Ba8NiAu3 (C222) by r²SCAN → average QTAIM charge of Ba 0.83 e, average QTAIM charge of Ni -1.62 e, average QTAIM charge of Au -1.66 e
Dy₅Si₃B (P6₃/mcm, hexagonal) by r²SCAN → ratio of absorption cross-section to particle volume for a small sphere suspended in water at wavelengths of 400 to 700 nm 17 μm²/μm³, ratio of absorption cross-section to particle volume for a small sphere suspended in water at wavelengths of 700 to 1350 nm 7.0 μm²/μm³
NiHfON (P2₁/m, monoclinic) by r²SCAN → C44 82.4 GPa, C55 20.8 GPa, C66 95.9 GPa, C15 16.1 GPa, C25 1.1 GPa, C35 3.5 GPa
LaCu2PuO2Te2 (P4mm) by r²SCAN → valence-band separation Ev1 − Ev2 within the VBM spin channel 0.00 eV
CuMn4InSe8 (F-43m) by r²SCAN → normalized first moment of the occupied Mn 3d projected density of states about EF -3.54 eV, Se 4p orbital occupancy per atom 4.7, normalized first moment of the occupied Se 4p projected density of states about EF -3.26 eV
NaLi₈NSe₃ (Pm3̄m, cubic) by r²SCAN → ΔE_hull 16 meV/atom, atomization energy per atom 3.10 eV atom⁻¹, D_calc 2.81 g cm⁻³
Y3RhIr2InSn2 (Amm2) by r²SCAN → density of states at the Fermi level 0.77 per eV per atom
Sr₆CoRu₂O₁₂ (C2/m, monoclinic) by r2SCAN+U → V/N 14 Å³ per atom